V3Re3RuSi [R-3m], no spin by r2SCAN meta-GGA => ρ_calc 12.99 g/cm³, cohesive energy of the solid 6.38 eV per atom, DOS at EF 0.33 per eV per atom
Mo3Te4 [R-3] by r2SCAN meta-GGA => ρ_calc 7.17 g/cm³, E_hull (compound itself excluded from the hull) -42 meV atom⁻¹, cohesive energy of the solid 4.01 eV per atom, DOS at EF 0.312 per eV per atom
ScCuSrS3 [Cmcm] by vdW-DF3-opt2 => ρ_calc 4.13 g/cm³, E_hull (compound itself excluded from the hull) -51 meV atom⁻¹
zirconia [P6_3/mmc] by DFT (PBE) => ρ_calc 6.35 g/cm³, E_hull (compound itself excluded from the hull) 566 meV atom⁻¹, cohesive energy of the solid 7.00 eV per atom [expt.: ZrO2 (phase not stated): density = 6.1 g/cm³ (ceramic, hot isostatically pressed), cohesive energy = 7.573 eV per atom (heats of formation)]
NbSiAs [P4/nmm] by r2SCAN meta-GGA => ρ_calc 6.69 g/cm³, E_hull (compound itself excluded from the hull) -73 meV atom⁻¹, cohesive energy of the solid 5.30 eV per atom, DOS at EF 0.18 per eV per atom
Zn4Cu2IrRu [Amm2] by r2SCAN meta-GGA => ρ_calc 10.93 g/cm³, E_hull (compound itself excluded from the hull) 23 meV atom⁻¹, cohesive energy of the solid 3.53 eV per atom, DOS at EF 0.33 per eV per atom
NbTlO4 [P2/c] by r2SCAN+rVV10 => ρ_calc 7.88 g/cm³, cohesive energy of the solid 5.51 eV per atom
MoBrCl2 [R-3c] by r2SCAN+U+rVV10 => ρ_calc 3.83 g/cm³, E_hull (compound itself excluded from the hull) 57 meV atom⁻¹
CuK4O4 [P-42_1c] by r2SCAN meta-GGA => ρ_calc 2.92 g/cm³, E_hull (compound itself excluded from the hull) 126 meV atom⁻¹, cohesive energy of the solid 3.17 eV per atom
Zr [Pm-3n] by DFT (PBE) => ρ_calc 6.60 g/cm³, cohesive energy of the solid 6.06 eV per atom, DOS at EF 2.07 per eV per atom [expt.: Zr (P63/mmc): cohesive energy = 6.316 eV per atom (sublimation energy); Zr (hexagonal, P63/mmc): density = 6.52 g/cm³ (single crystal, 298 K)]
NaCuO2 [Fd-3m] by r2SCAN meta-GGA => ρ_calc 4.96 g/cm³, E_hull (compound itself excluded from the hull) 65 meV atom⁻¹, cohesive energy of the solid 3.76 eV per atom
Ta2Lu4O11 [P2] by DFT (PBE) => ρ_calc 9.23 g/cm³, E_hull (compound itself excluded from the hull) 99 meV atom⁻¹, cohesive energy of the solid 7.16 eV per atom
rubidium hexafluorotantalate [Fm-3m] by r2SCAN meta-GGA => ρ_calc 3.00 g/cm³, E_hull (compound itself excluded from the hull) 27 meV atom⁻¹, cohesive energy of the solid 5.24 eV per atom
SrCo3Ga2 [P6/mmm] by r2SCAN meta-GGA => ρ_calc 6.89 g/cm³, E_hull (compound itself excluded from the hull) 236 meV atom⁻¹, cohesive energy of the solid 3.67 eV per atom, DOS at EF 0.61 per eV per atom
Ca2UO4 [Pbam] by r2SCAN+U => ρ_calc 6.21 g/cm³, E_hull (compound itself excluded from the hull) 33 meV atom⁻¹
iron oxyhydroxide [Pca2_1] by r2SCAN+U => ρ_calc 4.64 g/cm³, E_hull (compound itself excluded from the hull) 102 meV atom⁻¹ [expt.: FeO(OH) (goethite, Pnma): density = 4.26 g/cm³ (printed as specific gravity)]